When a free-standing 2D crystal of SSe₂Sn₄Te [Pm] (number of layers: 2) is calculated with rev-vdW-DF2, the electron affinity is 3.9 eV.
We ran SCAN on a free-standing 2D crystal of MoS₄W [Cm] (number of layers: 1) and found that its ionization energy is 6.0 eV.